Computed values

At the scalar-relativistic Hartree-Fock level, an isolated pair of neutral V and Rb atoms (lowest electronic state found, spin-unrestricted) (remark: unlike r2SCAN's) shows a number of excess majority-spin electrons at a distance of 2.4 Å of 4. According to scalar-relativistic Hartree-Fock, a pair of neutral As and Sn atoms in vacuum (lowest electronic state found, relative to the separate atoms) (remark: not checked against measurements) has an energy relative to the separated atoms at R = 0.7 Å of 807.8 eV, an energy relative to the separated atoms at R = 0.8 Å of 496.8 eV, an energy relative to the separated atoms at R = 0.9 Å of 304.0 eV, an energy relative to the separated atoms at R = 1 Å of 187.7 eV, an energy relative to the separated atoms at R = 1.1 Å of 118.6 eV and an energy relative to the separated atoms at R = 1.2 Å of 76.75 eV. According to rev-vdW-DF2, MoCp(CO)2(NO) adsorbed on Mo(110) precovered with 1.1 (Cp) per nm² (1.75 nm² cell) (remark: this method missed its lab check on clean surfaces; it may split as it lands) has an E_ads (negative if bound) of -6.23 eV. According to rev-vdW-DF2, CH2CHCHCHCCH/θ-CuAl2(001) (Al-terminated) has a d_min(C–Al), adsorbate C to surface Al of 2.01 angstrom and a max. C-C bond length (adsorbate) of 1.53 angstrom. At the ωB97M-V//ωB97X-D3(BJ) level, gaseous PH(iPr)⁺ (rearranged, cation of: hydrido(isopropyl)phosphorus) shows a multiplicity of the most stable spin state of 1. At the HSE06 ΔSCF on r²SCAN+rVV10 geometries level, a C atom (bonded to 2 C and S) of intact adsorbed PhSH on amorphous HfO2 with 6.7 OH per nm² (coverage 0.84 per nm²) (remark: not checked against measurements; one small patch, and a learned potential made the glass) shows a core-level C 1s binding-energy shift (relative to C bonded to 2 C and S in gaseous PhSH) of -0.62 eV. At the RPBE//rev-vdW-DF2 level, adsorbed CHC on the Si-terminated (011) surface of MnP-type RhSi (axis convention b < a < c) (remark: the same calculation in rev-vdW-DF2 missed its lab check) shows a reaction energy of formation from gaseous CH4 and gaseous H2 of 3.91 eV. At the r²SCAN + Kubo-Greenwood on PBEsol geometries level, randomly placed C atoms on Si sites in NiSi2 in Fm-3m (2.9 per 100 lattice sites, or 4% of the Si sites, atoms at rest, averaged over directions) (remark: not checked against measurements; the extrapolation to zero broadening is over 20% unsure) shows a ρ_res of 22.2 μΩ cm and a ratio of residual resistivity ρ_0 to defect content of 7.7 μΩ cm per % of sites. At the r2SCAN meta-GGA level, an O atom (bonded to 4 Zn; to 5 Zn without the defect; 3.04 Å from the defect) at an O vacancy holding one H (charge -1; as H on metal; the missing O was bonded to 4 Zn; nearest metals Zn at 1.8 Å, Zn at 1.9 Å, Zn at 2.2 Å, Zn at 2.8 Å and Zn at 3.4 Å) in amorphous indium zinc oxide with an atomic In:Zn ratio of 1:5 (remark: not checked against measurements; a learned potential made the glass; it may ionize in a larger cell; metals trap two of the electrons, and in HSE06 such forms are almost never as stable as charge +1; without the cell's charged background, about 0.2 eV higher per unit of positive charge; with the core hole its sign may differ) shows an O 1s binding energy shift without final-state effects, relative to the O average in the defect-free film of 0.67 eV and an initial-state O 1s core-level binding energy shift relative to the same atom in the defect-free structure of 0.08 eV. According to DD-r²SCAN, substitutional Sc (Sc_Si) in diamond cubic Si in Fd-3m, #227 (net spin 0 μB at charge +1 and 1 μB at charge 0, in a metastable form at charge +1) (remark: one charge would lose its carrier to a band) has a (+1/0) donor level above the valence band of -0.04 eV and a (+1/0) donor level below the conduction band of 1.19 eV. At the HSE06 + transition-state theory with r²SCAN prefactors level, interstitial H in amorphous In-Ga-Zn-O with an In:Ga:Zn atomic ratio of 1:4:1 (174-atom sample no. 2) (remark: a learned potential made the glass; the activation energy is too high, to judge by measurements) shows a log₁₀ D_q (cm² s⁻¹), q = +1, at 100 °C of -19.7, a log₁₀ D_q (cm² s⁻¹), q = +1, at 200 °C of -15.9, a log₁₀ D_q (cm² s⁻¹), q = +1, at 300 °C of -13.4 and a log₁₀ D_q (cm² s⁻¹), q = +1, at 400 °C of -11.7. At the DD-r²SCAN level, Ga on C's site in C in Fd-3m (in its lowest form at each charge) shows a defect relaxation volume for q = 0 of 10.7 Å3, a strain derivative of the formation energy in charge state 0 under tensile biaxial strain in the (001) plane of -561 meV/%, a rate of change of the formation energy with uniaxial-stress tensile strain along [110], q = 0, lowest value over orientations of -311 meV/% and a strain derivative of the defect formation energy for uniaxial stress along [110] (tensile strain positive), charge state 0, maximum over defect orientations of -245 meV/%. At the ωB97M-V/SMD//B3LYP-D4 level, Si(CH3)(NH2)2–NHSiH3 + H2O (aqueous Si–N cleavage, SiCN cluster model) (3 further explicit waters, in pure water, associative path) (remark: this method missed its lab check; in ωB97M-V/SMD it lies below a neighboring minimum, so is no barrier from that side) shows a Gibbs free energy change at 25 °C from the isolated reactants to the third transition state (transfer of hydrogen) of 27.0 kJ/mol. According to optB88-vdW//rev-vdW-DF2, the reaction Ru(EtCp)* → Ru* + (EtCp)* on Ru/Si-terminated CsCl-type RuSi(110) (remark: the same calculation in rev-vdW-DF2 missed its lab check) has a forward barrier E_a,fwd, referenced to the adsorbed reactant of 2.25 eV. According to PBE0-D3(BJ)//ωB97X-D3(BJ), the gas-phase ion-pair formation e⁻ + V(O)Me2 → V(O)Me⁺ + CH3⁻ + e⁻ (remark: not checked against measurements) has a thermochemical threshold at 0 K of 10.29 eV. At the HSE06-D3(BJ)//r²SCAN+rVV10 level, the ligand transfer F* + Zn(CH3)2 → CH3* + ZnF(CH3), which hands CH3 to a top Zn atom (originally bonded to 4 F and 1 O) on fluorinated wurtzite ZnO(10-10), with 11.9 F per nm² (1.34 nm² cell) (remark: not checked against measurements; other bonds change too; the surface is metastable, as it has a lower form) shows an energy change of reaction, separated reactants to products after desorption of 0.46 eV, a ΔE from separated reactants to adsorbed products, prior to desorption of -0.89 eV and an E_des(product) of 1.36 eV. At the optB88-vdW//rev-vdW-DF2 level, the reaction Me-amd* + CH3OH* → HMe-amd* + CH3O* on Ru(10-11) (HMe-amd: N,N'-dimethylacetamidine, Me-amd: N,N'-dimethylacetamidinate) (remark: not checked against measurements) shows a reaction energy E_rxn, non-interacting separate adsorbates of -0.46 eV. At the transition-state theory on rev-vdW-DF2//r²SCAN+rVV10 (no better than guessing on published processes) level, the initial uptake of (cyclopentadienyl)tris(dimethylamido)hafnium with no inhibitor on W(110), with half a layer of O in threefold hollows (2×1) versus amorphous SiO2 with 4.1 OH per nm² (precursor at 10 Pa) (remark: this method missed its lab check on sticking probabilities; first steps on ideal surfaces, not a film's selectivity; one patch of a glass that a learned potential made; the limits are for a further step that takes 1 s or no time; the slab has a lower form; this approach missed its lab check on selectivity; uptake on O-covered W may be too high) shows a lower limit of log10 of the uptake rate on O-covered W over that on SiO2 (150 °C) of -2.5, a lower limit of log10 of the uptake rate on O-covered W over that on SiO2 (250 °C) of -6.7, a lower limit of log10 of the uptake rate on O-covered W over that on SiO2 (350 °C) of -7.7, a upper limit of log10 of the uptake rate on O-covered W over that on SiO2 (150 °C) of 0.0, a upper limit of log10 of the uptake rate on O-covered W over that on SiO2 (250 °C) of 0.0 and a upper limit of log10 of the uptake rate on O-covered W over that on SiO2 (350 °C) of 0.0. At the HSE06 on r²SCAN geometries level, an O atom (bonded to 1 In and 2 Zn; 1.82 Å from the defect) at interstitial H (charge -1; as a hydroxyl; nearest metals Zn at 2.5 Å, In at 2.6 Å, In at 2.6 Å, Zn at 2.9 Å and Ga at 3.0 Å) in amorphous In-Ga-Zn oxide (In:Ga:Zn = 2:2:1) (remark: such values missed their lab check; a learned potential made the glass; metals trap two of the electrons, and in HSE06 such forms are almost never as stable as charge +1; includes a lasting rearrangement of the glass) shows a ¹⁷O NMR quadrupolar coupling parameter C_Q of 4.35 MHz. According to rev-vdW-DF2, Hf(HN(CH3)2)(N(CH3)2)3(NH) adsorbed on Hf/N-terminated HfN(100) (remark: this method missed its lab check; the program warned about an electronic state) has a formation energy taking Hf(s), CH4(g), NH3(g) and H2(g) as the reference states of 0.89 eV. At the rev-vdW-DF2//r²SCAN+rVV10 level, bis(ethylcyclopentadienyl)ruthenium adsorbed on a full inhibitor layer of (3-aminopropyl)triethoxysilane (bound by APTES + H* → SiC7H18NO2* + C2H6O; 1.4 per nm²), less one molecule per cell, on amorphous SiO2 with 4.1 OH/nm² (1.45 nm² cell) (remark: not checked against measurements; one patch of a glass that a learned potential made; the slab has a lower form) shows a non-dissociative adsorption energy (negative if bound) of -1.08 eV. At the ωB97M-V//ωB97X-D3(BJ) level, the gas-phase dissociative ionization e⁻ + LaCl2(NHMe) → LaCl2⁺ + NHMe + 2 e⁻ (remark: not checked against measurements) shows a thermochemical threshold at 0 K of 9.86 eV. At the CCSD(T)//PBE0-D3(BJ) level, the gas-phase reaction AlF3(PMe3) → AlF3 + PMe3 shows a bond strength as the dissociation enthalpy at T = 298 K of 139.4 kJ/mol. According to HSE06 hybrid DFT, an Ir substitutional on Ti (Ir_Ti) in anatase O2Ti (remark: spin-orbit coupling matters here, and is left out; less sure for a partly filled d or f shell; the host's gap is unsure) has a (+1/0) donor level above the valence band of 2.14 eV, a (+1/0) donor level below the conduction band of 1.54 eV, a (0/-1) acceptor level above the valence band of 2.78 eV and a (0/-1) acceptor level below the conduction band of 0.90 eV.